formula & case & method & remark & result \\
\hline
an N dangling bond (backed by two Si) near the interface of nitrided SiO2 on Si(001) & 1.9 Å into the amorphous SiO2 from interface 2, total charge 0, reaction: N-H + H′2 → N-H′ + HH′ & r2SCAN+rVV10 & one path at one site in one model; the same calculation in HSE06 missed its lab check & energy of the initial state relative to the neutral passivated site alone and H2 in the gas -0.11 eV; energy of the transition state relative to the neutral passivated site alone and H2 in the gas 3.43 eV; energy of the final state relative to the neutral passivated site alone and H2 in the gas -0.11 eV \\
bare Ag(111) & ordered monolayer of the carboxylic acid C19H38O2 (R-COOH → RCOO* + ½ H2, R = octadecyl), 3.97 molecules per nm², 2 per cell & optB88-vdW on rev-vdW-DF2 geometries & not checked against measurements & reaction energy per molecule (from the uncoated surface and the gas, negative if favourable) -2.44 eV \\